Simulation summary

the gas-phase ligand exchange Rh(hfac)(CO)2 + SiH2I2 → RhI(CO)2 + SiH2IOC(CF3)(CHC(CF3)(O)), hfac: hexafluoroacetylacetonate
functional: r²SCAN-D4//ωB97X-D3(BJ)
remark: not checked against measurements
enthalpy change of the reaction at 298 K: 81.8 kJ/mol